Simulation summary

1. Cu3Ag2Al4 (Imm2): DFT (r2SCAN) density 6.635 g/cm3, nearest-neighbor distance averaged over all atoms 2.636 angstrom, lattice constant a 3.852 angstrom, b-axis length 8.201 angstrom, cell parameter along the c axis 8.149 angstrom, average nearest-neighbor distance around Cu (CN = 12) 2.698 angstrom
2. V4SeS3 (Pm): DFT (r2SCAN) density 5.564 g/cm3, nearest-neighbor distance averaged over all atoms 2.345 angstrom, lattice constant a 5.815 angstrom, b-axis length 3.257 angstrom, cell parameter along the c axis 5.971 angstrom, conventional unit cell angle β 90.58 °
3. Hg6Zn3Cd3Se4Te8 (C2): DFT (r2SCAN) density 6.773 g/cm3, nearest-neighbor distance averaged over all atoms 2.668 angstrom, lattice constant a 8.958 angstrom, b-axis length 37.49 angstrom, cell parameter along the c axis 6.330 angstrom, conventional unit cell angle β 134.8 °
4. Hf5ZrVSb2 (Amm2): DFT-PBEsol density 11.44 g/cm3, nearest-neighbor distance averaged over all atoms 2.810 angstrom, lattice constant a 3.653 angstrom, b-axis length 13.23 angstrom, cell parameter along the c axis 7.678 angstrom, average nearest-neighbor distance around Zr (CN = 2) 2.603 angstrom
5. Cu4Cd2TiSnSe4Te4 (Amm2): DFT (r2SCAN) density 5.729 g/cm3, nearest-neighbor distance averaged over all atoms 2.515 angstrom, lattice constant a 8.494 angstrom, b-axis length 8.518 angstrom, cell parameter along the c axis 11.79 angstrom, average nearest-neighbor distance around Sn (CN = 4) 2.681 angstrom
6. CoAg2Ni6Cu6 (Fmm2): DFT (r2SCAN) density 9.404 g/cm3, nearest-neighbor distance averaged over all atoms 2.472 angstrom, lattice constant a 3.656 angstrom, b-axis length 11.00 angstrom, cell parameter along the c axis 17.71 angstrom, average nearest-neighbor distance around Co (CN = 12) 2.621 angstrom
7. ordered Zn0.5Cd1.5TaN3 (C2/m): DFT-PBEsol density 9.698 g/cm3, nearest-neighbor distance averaged over all atoms 2.103 angstrom, lattice constant a 5.552 angstrom, b-axis length 9.748 angstrom, cell parameter along the c axis 5.517 angstrom, conventional unit cell angle β 103.3 °
8. Ba4Mo2S5O3 (C2/m): DFT (r2SCAN) density 5.336 g/cm3, nearest-neighbor distance averaged over all atoms 2.494 angstrom, lattice constant a 6.105 angstrom, b-axis length 15.96 angstrom, cell parameter along the c axis 6.106 angstrom, conventional unit cell angle β 96.46 °
9. YNb2Ge2 (Fmmm): DFT (r2SCAN) density 7.151 g/cm3, nearest-neighbor distance averaged over all atoms 2.680 angstrom, average nearest-neighbor distance around Nb (CN = 8) 2.766 angstrom
10. Ba3TaNbTiO9 (P3m1): DFT (r2SCAN) density 7.204 g/cm3, nearest-neighbor distance averaged over all atoms 2.186 angstrom, lattice constant a 5.755 angstrom, cell parameter along the c axis 7.052 angstrom, average nearest-neighbor distance around Ta (CN = 6) 2.020 angstrom, average nearest-neighbor distance around Nb (CN = 6) 2.049 angstrom
11. Ag6SiGeTe8 (Pm): DFT (r2SCAN) density 5.985 g/cm3, nearest-neighbor distance averaged over all atoms 2.641 angstrom, lattice constant a 7.394 angstrom, b-axis length 8.634 angstrom, cell parameter along the c axis 7.688 angstrom, conventional unit cell angle β 90.20 °
12. MgGeSbAs (I2_12_12_1): hybrid DFT (HSE06) density 4.389 g/cm3, nearest-neighbor distance averaged over all atoms 2.552 angstrom, lattice constant a 6.106 angstrom, b-axis length 6.246 angstrom, cell parameter along the c axis 11.65 angstrom, average nearest-neighbor distance around As (CN = 4) 2.559 angstrom
13. Au6Sn2Bi3Sb (Amm2): DFT (r2SCAN) density 12.28 g/cm3, nearest-neighbor distance averaged over all atoms 2.853 angstrom, lattice constant a 5.791 angstrom, b-axis length 5.786 angstrom, cell parameter along the c axis 17.49 angstrom, average nearest-neighbor distance around Sb (CN = 6) 2.874 angstrom
14. ordered AlP0.25As0.5Sb0.25 (I-4): hybrid DFT (HSE06) density 3.599 g/cm3, nearest-neighbor distance averaged over all atoms 2.446 angstrom, lattice constant a 5.746 angstrom, cell parameter along the c axis 11.47 angstrom, average nearest-neighbor distance around Al (CN = 4) 2.489 angstrom
15. Co3Cu4 (R3): DFT-PBEsol density 9.366 g/cm3, nearest-neighbor distance averaged over all atoms 2.456 angstrom, lattice constant a 6.593 angstrom, cell parameter along the c axis 6.089 angstrom, average nearest-neighbor distance around Co (CN = 12) 2.487 angstrom
16. ordered CdSi0.75Ge0.25PAs (P1): hybrid DFT (HSE06) density 4.678 g/cm3, nearest-neighbor distance averaged over all atoms 2.364 angstrom, lattice constant a 6.782 angstrom, b-axis length 6.787 angstrom, cell parameter along the c axis 8.236 angstrom, average nearest-neighbor distance around Si (CN = 4) 2.310 angstrom
17. Fr3Cu2AgSb2 (C2/m): hybrid DFT (HSE06) density 6.202 g/cm3, nearest-neighbor distance averaged over all atoms 3.084 angstrom, lattice constant a 11.77 angstrom, b-axis length 6.882 angstrom, cell parameter along the c axis 8.402 angstrom, conventional unit cell angle β 115.4 °
18. AgAu3Hg4SeS3 (P1): DFT-PBEsol density 9.614 g/cm3, nearest-neighbor distance averaged over all atoms 2.376 angstrom, lattice constant a 6.255 angstrom, b-axis length 7.036 angstrom, cell parameter along the c axis 7.176 angstrom, average nearest-neighbor distance around S (CN = 3) 2.361 angstrom
19. Mo3WSe8 (Imm2): r2SCAN+D3(BJ) density 7.454 g/cm3, nearest-neighbor distance averaged over all atoms 2.525 angstrom, lattice constant a 3.301 angstrom, b-axis length 26.05 angstrom, cell parameter along the c axis 5.717 angstrom, average nearest-neighbor distance around Se (CN = 3) 2.526 angstrom
20. CrZn7Ir (Imm2): DFT (r2SCAN) density 9.225 g/cm3, nearest-neighbor distance averaged over all atoms 2.660 angstrom, lattice constant a 3.794 angstrom, b-axis length 8.267 angstrom, cell parameter along the c axis 8.058 angstrom, average nearest-neighbor distance around Ir (CN = 12) 2.688 angstrom
21. LaBiIn2O6 (Pmn21): DFT (r2SCAN) density 8.019 g/cm3, nearest-neighbor distance averaged over all atoms 2.190 angstrom, lattice constant a 8.206 angstrom, b-axis length 6.011 angstrom, cell parameter along the c axis 5.655 angstrom, average nearest-neighbor distance around La (CN = 8) 2.613 angstrom
22. Li2CdLa3Pd3 (Amm2): DFT-PBEsol density 7.195 g/cm3, nearest-neighbor distance averaged over all atoms 2.853 angstrom, lattice constant a 4.174 angstrom, b-axis length 12.81 angstrom, cell parameter along the c axis 7.444 angstrom, average nearest-neighbor distance around Li (CN = 6) 2.848 angstrom
23. HfTiZrNi4Si4 (Imm2): DFT (r2SCAN) density 7.395 g/cm3, nearest-neighbor distance averaged over all atoms 2.408 angstrom, lattice constant a 3.777 angstrom, b-axis length 6.365 angstrom, cell parameter along the c axis 12.42 angstrom, average nearest-neighbor distance around Hf (CN = 12) 2.759 angstrom
24. ordered AgAlSTe0.5Se0.5 (P1): hybrid DFT (HSE06) density 4.612 g/cm3, nearest-neighbor distance averaged over all atoms 2.400 angstrom, lattice constant a 5.918 angstrom, b-axis length 6.044 angstrom, cell parameter along the c axis 6.764 angstrom, average nearest-neighbor distance around Te (CN = 4) 2.689 angstrom
25. Sc4Ni8Pt8Zn3Au (Fmm2): DFT (r2SCAN) density 12.26 g/cm3, nearest-neighbor distance averaged over all atoms 2.547 angstrom, lattice constant a 9.556 angstrom, b-axis length 10.61 angstrom, cell parameter along the c axis 13.91 angstrom, average nearest-neighbor distance around Au (CN = 16) 2.973 angstrom
26. Sr4Cu4Bi3Sb (Imm2): DFT (r2SCAN) density 6.865 g/cm3, nearest-neighbor distance averaged over all atoms 2.901 angstrom, lattice constant a 4.599 angstrom, b-axis length 17.87 angstrom, cell parameter along the c axis 7.967 angstrom, average nearest-neighbor distance around Bi (CN = 3) 2.671 angstrom
27. BFO (R-3c): DFT (r2SCAN) density 8.636 g/cm3, nearest-neighbor distance averaged over all atoms 2.078 angstrom, lattice constant a 5.604 angstrom, cell parameter along the c axis 13.27 angstrom, average nearest-neighbor distance around Bi (CN = 9) 2.627 angstrom; vs measured: BiFeO3 (phase not stated): density = 8.38 g/cm³ (ceramic, X-ray density, nominal composition, minor impurity phases present, X-ray diffraction)
28. Ti6CuTeSe (P-6): DFT (r2SCAN) density 6.173 g/cm3, nearest-neighbor distance averaged over all atoms 2.589 angstrom, lattice constant a 6.982 angstrom, cell parameter along the c axis 3.551 angstrom, average nearest-neighbor distance around Te (CN = 9) 2.804 angstrom, average nearest-neighbor distance around Se (CN = 9) 2.677 angstrom
29. Cs2AgPbBr5Cl (I4mm): DFT-PBEsol density 5.019 g/cm3, nearest-neighbor distance averaged over all atoms 2.918 angstrom, lattice constant a 7.866 angstrom, cell parameter along the c axis 10.86 angstrom, average nearest-neighbor distance around Cl (CN = 2) 2.655 angstrom, average nearest-neighbor distance around Br (CN = 2) 2.781 angstrom
30. W3CoNiAl3 (P-62c): DFT (r2SCAN) density 10.82 g/cm3, nearest-neighbor distance averaged over all atoms 2.607 angstrom, lattice constant a 7.014 angstrom, cell parameter along the c axis 5.404 angstrom, average nearest-neighbor distance around Co (CN = 11) 2.621 angstrom, average nearest-neighbor distance around Ni (CN = 11) 2.622 angstrom
31. V7WMo4Pd4 (I4mm): DFT (r2SCAN) density 9.711 g/cm3, nearest-neighbor distance averaged over all atoms 2.614 angstrom, lattice constant a 4.348 angstrom, cell parameter along the c axis 24.42 angstrom, average nearest-neighbor distance around V (CN = 14) 2.824 angstrom, average nearest-neighbor distance around W (CN = 14) 2.840 angstrom
32. ScUCu4Si4 (Imma): DFT-PBEsol density 7.292 g/cm3, nearest-neighbor distance averaged over all atoms 2.432 angstrom, lattice constant a 5.479 angstrom, b-axis length 5.495 angstrom, cell parameter along the c axis 19.65 angstrom, average nearest-neighbor distance around U (CN = 16) 3.043 angstrom